Calculated properties

The band of the O-H stretch of weakly hydrogen-bonded OH bonded to Si (one mode per cell) at the reacting site before the step O-SiMe3* + SiH(NMe2)3 → O-SiH(NMe2)2* + SiMe3(NMe2) (earlier: SiMe3(NMe2) binds at O-H and loses NMe2 as HNMe2) on SiO2(101) (α-cristobalite, 4.9 single silanols/nm²) (1.6 nm² per periodic cell) was studied in rev-vdW-DF2 (remark: not checked against measurements), where its infrared intensity (per cell, field normal to the surface) equals 16 km/mol.
A C atom (in C9H21O3Ti; bonded to 3 H and C; one of 6 alike) of the adsorbed product of the step Ti(OiPr)4 → Ti(OiPr)3* + OiPr* on bare TiN(100) (coverage 0.86 per nm²) was studied in r2SCAN ΔSCF on r2SCAN+rVV10 geometries (remark: not checked against measurements; not fully relaxed in its magnetic state; the product may have lower forms), where its initial-state part of the C 1s shift (relative to C bonded to 3 H and C in gaseous Ti(OiPr)4, after adding the adsorbate-free surface's work function) equals 0.55 eV.
In on Ga's site next to a vacancy of Ga in β-Ga2O3 [C2/m] (charge -2, spin 1/2, on the Ga site with 4 O at a mean 1.84 Å and the Ga site with 6 O at a mean 2.00 Å, about Cs symmetry, nucleus: Ga with 6 O at 1.93 to 2.06 Å, part of the defect, 3.59 Å from the atom with the most spin) was studied in r2SCAN on HSE06 geometries (remark: the isotropic part lacks core polarization; in a test radical the isotropic part was over 25% off the all-electron value), where its isotropic ⁶⁹Ga hyperfine coupling a equals -3.01 MHz and its axial ⁶⁹Ga hyperfine coupling b (A∥ = a + 2b) equals 0.43 MHz.
Within HSE06 (partly with r2SCAN force constants) + T-matrix, substitutional Cl (ClC) in cubic diamond (C) (net charge: +2, unpaired electrons: 1) (remark: not checked against measurements; leaves out scattering by the defect's spin or reorientation; from a small supercell, whose images affect the defect strongly; the force constants are rough) is found to have a lowest resonant phonon-scattering frequency (sharp or broad, from the scattering phase shifts) of 7.7 THz.
An In atom (bonded to 5 O at 2.02 to 2.24 Å) in amorphous oxide with a metal composition of In:Ga:Zn = 2:1:3 (defect-free quenched configuration #7) was studied in HSE06 on r2SCAN geometries (remark: such values missed their lab check, which had only other elements; a learned potential made the glass; the sign means little, as η is near 1), where its quadrupole coupling C_Q of ¹¹⁵In equals -254 MHz.
Within r2SCAN meta-GGA, an additional F atom in a-Ta4N (averaged over cells, 50% occupancy of the most stable site in equilibrium with ideal F2 gas) (remark: not checked against measurements; a most stable site has a host atom moved to another place, and a lower one may have been missed; a learned potential made the glass) is found to have a log10 of the gas pressure in bar (25 °C) of -104.1, a log10 of the gas pressure in bar (100 °C) of -81.5 and a log10 of the gas pressure in bar (400 °C) of -41.6.
Within r2SCAN+rVV10 with HSE06 band edges, C on S's site in stibnite Sb2S3 [Pnma] (on the 4c site with 3 Sb neighbours at a mean 2.72 Å) is found to have a transition level above valence band (+2/-2) of 0.91 eV and a transition level below conduction band (+2/-2) of 0.92 eV.
Within HSE06 hybrid DFT, Hf incorporated on the La sublattice (HfLa) in C-type La2O3 (at the 8a Wyckoff position, CN = 6 (O), d_avg = 2.45 Å, Δμi = 0 for all exchanged species, referenced to the pure elements) (remark: a hybrid suits this metal reservoir poorly; not checked against measurements) is found to have a formation energy with Fermi level at valence band top (charge 0) of 1.25 eV.
Within HISS, an O vacancy with added N near the interface of Al2O3 on GaN(0001) (0.8 Å into the amorphous Al2O3 from interface 1, the Ga face, (0001), of GaN against Al2O3) (remark: one site in one model; a lower structure may be missing; not checked against measurements) is found to have a binding energy (positive if bound) relative to a free N atom (Fermi level at the VBM of GaN) of 1.37 eV and a binding energy (positive if bound) relative to a free N atom (Fermi level at mid-gap of GaN) of 4.50 eV.
An O atom (bonded to 3 In and 1 Zn; 3.33 Å from the defect) at an O vacancy holding one H (charge -1; as H on metal; the missing O was bonded to 1 In, 1 Ga and 2 Zn; nearest metals Ga at 1.8 Å, Zn at 1.8 Å, In at 2.4 Å, Zn at 2.4 Å and Ga at 2.6 Å) in amorphous oxide with a metal composition of In:Ga:Zn = 3:2:1 was studied in r2SCAN meta-GGA (remark: not checked against measurements; a learned potential made the glass; it may ionize in a larger cell; metals trap two of the electrons, and in HSE06 such forms are almost never as stable as charge +1; without the cell's charged background, about 0.2 eV higher per unit of positive charge; with the core hole its sign may differ), where its initial-state O 1s binding-energy shift (relative to its element's mean in the defect-free film) equals -0.29 eV and its initial-state O 1s binding-energy shift (relative to the same atom without the defect) equals 0.00 eV.
Within LAK on r2SCAN geometries, InSb (F-43m) with Mg on 6.25% of the In sites (9.0×10²⁰ cm⁻³) (periodic array of neutral dopants, at the undoped r2SCAN+rVV10 lattice, no spin-orbit coupling) (remark: the same calculation in HSE06 missed its lab check) is found to have a computed change in the band gap (undoped host with as many holes in jellium) of -0.004 eV, a rise of the absorption edge (undoped host with as many holes in jellium) of 0.595 eV, an optical effective mass (undoped host with as many holes in jellium) of 0.408 m_e and a unscreened plasma energy (undoped host with as many holes in jellium) of 1.75 eV.
Within PW6B95-D3(BJ)//ωB97X-D3(BJ), the gas-phase reaction Hf(CH3O)(MeCp)2(CH3) + Si(O)(OSiH3)2 → Hf(OSi(OSiH3)2(cyclo[C(CH3)CHCHCHCH]))(CH3O)(MeCp)(CH3) (second reactant: a molecular model of a silanone, which is an Si=O; surface modeled: silica) (remark: not checked against measurements) is found to have a reaction enthalpy at 298 K of -229.2 kJ/mol.
A Ga atom (bonded to 4 O; 3.50 Å from the defect) at interstitial H (charge +1; as a hydroxyl; nearest metals Ga at 2.4 Å, Ga at 2.5 Å, Zn at 2.5 Å, Ga at 2.6 Å and Ga at 3.4 Å) in amorphous gallium zinc oxide with an atomic Ga:Zn ratio of 2:1 was studied in HSE06 on r2SCAN geometries (remark: such values missed their lab check; a learned potential made the glass; includes a lasting rearrangement of the glass), where its quadrupole coupling C_Q of ⁷¹Ga equals -7.1 MHz.
The F-In pair (FO–InHf) in monoclinic HfO2 (3-fold Hf-coordinated O site, mean distance 2.08 Å, total magnetic moment 1 μB for q = +1 and 0 μB for q = 0) was studied in HSE06 hybrid DFT (remark: the host also self-traps holes; such energies were too low in their lab check), where its vertical photoionization energy (hole release from charge +1) equals 1.60 eV.
The In-vacancy pair (InTa–VTa) in cubic TaC (lowest-energy state along the hop path) was studied in DFT (PBEsol) (remark: a rival form or path lies close; not checked against measurements), where its relaxation volume equals 1.3 Å³.
An ordered monolayer of the thiol C11H24S (R-SH → RS* + ½ H2, R = undecyl) on bare RuAl(110) (3.19 molecules per nm², 2 per cell) was studied in rev-vdW-DF2 (remark: this kind of calculation missed its lab check; r2SCAN+rVV10's magnetism here may be an artefact), where its monolayer thickness (from the uncoated surface's top atom to the molecules', not counting H) equals 10.6 Å.
wurtzite-structure AlN containing 8.33 at.% magnesium and 8.33 at.% titanium relative to total cations ((0001) film, -1% biaxial strain, Al40Mg4Ti4N48 SQS cell, homogeneous polarization switching via the h-BN-like structure) was studied in DFT (PBEsol) (remark: the same calculation in r2SCAN+rVV10 missed its lab check; real films switch at far lower fields), where its intrinsic coercive field from the path's steepest slope (forward) equals 32.0 MV/cm and its intrinsic coercive field from the path's steepest slope (backward) equals 30.7 MV/cm.
Within PBEsol ΔSCF on HSE06 geometries, a Ga atom (bonded to 4 N at 1.91 to 1.96 Å; 3.7 Å from the defect's centre; 3.6 Å into the Al0.25Ga0.75N from the interface at the N face (000-1) of GaN) at interstitial H (charge -1; 0.3 Å into the Al0.25Ga0.75N from the interface at the N face (000-1) of GaN) in a stack of fully strained Al0.25Ga0.75N on (0001) GaN (remark: atoms' shifts narrowly missed their lab check; one small model of the interface; the alloy is an ordered stand-in) is found to have a core-level Ga 2p binding-energy shift (relative to the same atom without the defect) of -0.43 eV, an initial-state part of the Ga 2p shift (relative to the same atom without the defect) of -0.42 eV and a final-state (screening) part of the Ga 2p shift (relative to the same atom without the defect) of -0.01 eV.
An O atom (bonded to 1 In and 2 Ga; 3.49 Å from the defect) at an O vacancy holding one H (charge -1; as H on metal; the missing O was bonded to 1 In and 2 Ga; nearest metals Ga at 1.6 Å, In at 1.7 Å, Ga at 2.1 Å, Ga at 3.2 Å and Ga at 3.8 Å) in amorphous indium gallium oxide with an atomic In:Ga ratio of 1:2 was studied in r2SCAN meta-GGA (remark: not checked against measurements; a learned potential made the glass; metals trap two of the electrons, and in HSE06 such forms are almost never as stable as charge +1; without the cell's charged background, about 0.2 eV higher per unit of positive charge; with the core hole its sign may differ), where its initial-state O 1s binding-energy shift (relative to its element's mean in the defect-free film) equals 0.27 eV and its initial-state O 1s binding-energy shift (relative to the same atom without the defect) equals -0.19 eV.
Within r2SCAN on r2SCAN+rVV10 geometries, intact adsorbed BCl3 on clean cubic TaN(100) in a distorted geometry (areal coverage of 0.65 per square nanometer) (remark: the thin slab distorts; the surface is metastable, as it has a lower form; a bond of the surface opens) is found to have a work function with the adsorbate of 3.69 eV.
Within harmonic transition-state theory on rev-vdW-DF2, the reaction Rh(EtCp)(cod)* + O* → Rh(cyclo[C(CHCH3)CHCHCHCH])(cod)* + OH* on Rh(211) (cod: 1,5-cyclooctadiene) (remark: this method missed its lab check on barriers; an adsorbate's ring lies on the surface, and has nearly left its metal; the barrier may be far too high, as the path may not begin at the reactant's lowest pose) is found to have a log10 of the forward rate constant in s⁻¹ (200 °C, per site at unit coverages) of -0.9, a log10 of the forward rate constant in s⁻¹ (300 °C, per site at unit coverages) of 1.4 and a log10 of the forward rate constant in s⁻¹ (400 °C, per site at unit coverages) of 3.0.
The Ga-N pair (GaZr–NO) in m-ZrO2 (charge -1, spin 1/2, on the O site with 3 Zr at a mean 2.09 Å, about C1 symmetry, nucleus: Zr with 6 O at 2.04 to 2.27 Å and 1 N at 2.20 Å, 2.2 Å from the atom with the most spin) was studied in DD-PBE0 on HSE06 geometries (remark: this charge is never the stable one), where its quadrupole coupling eQVzz/h of ⁹¹Zr equals -21.4 MHz and its net spin on the atom (in its Voronoi cell) equals -0.001 electrons.
interstitial-type O defect near the boundary of non-crystalline Al2O3 on non-crystalline InGa3Zn2O8 (5.8 Å deep into amorphous InGa3Zn2O8 (interface 1), Q = +2 bonded to 1 O, Q = -2 bonded to 1 Ga + 2 In + 1 Zn) was studied in HSE06 hybrid DFT (remark: one site in one model; this method missed its lab check), where its isotropic O-17 hyperfine coupling of the atom with the most spin (charge state +2) equals -44.0 MHz.
An O atom (bonded to 1 Hf at 1.97 Å and 2 Mo at 1.98 to 2.08 Å; 3.0 Å from the defect's centre; 1.3 Å outside the electrode's outer plane) at interstitial O (3.8 Å into the monoclinic HfO2(010) from the electrode's outer plane) in a stack of sandwich of m-phase HfO2(010) between molybdenum (110) slabs (oxygen content raised by 5.6 atoms per nm²) was studied in LAK ΔSCF on r2SCAN geometries (remark: atoms' shifts narrowly missed their lab check; one small model of the interface; includes a wider rearrangement of the stack; atoms move off their sites), where its core-level O 1s binding-energy shift (relative to the same atom without the defect) equals -0.45 eV.